According to r2SCAN shifted to the HSE06 gap, orthorhombic Ca₂HfS₄ (space group Pbam) has a long-wavelength refractive index of 2.40, a high-frequency dielectric constant ε_∞ of 5.78, a real part of the complex refractive index at 589 nm of 2.56, a birefringence Δn at long wavelengths of 0.083, a birefringence Δn at 589 nm of 0.136 and a direct-transition absorption onset at α = 1 × 10⁴ cm⁻¹ of 2.80 eV.